At the DFT-r2SCAN level, TaGe₂Sb (space group R3m) shows a formation energy of 0.25 eV/atom.

According to SevenNet-0 (machine-learned potential), cubic ZrO₂ (space group Fm-3m) has a bulk modulus of 226 GPa. When ZrO2 (cubic, Fm-3m) is measured, the bulk modulus is 239 GPa (film, nanostructure, nanocrystalline, 5-10 nm grains, stabilizer-free, derived from indentation, nanoindentation).

At the PET-OMat-S (machine-learned potential) level, SnGe (space group F-43m) shows a formation energy of 0.03 eV/atom.

At the DFT-PBE level, ScInBi₂O₆ (space group R3) shows an electron effective mass of 0.78 m_e.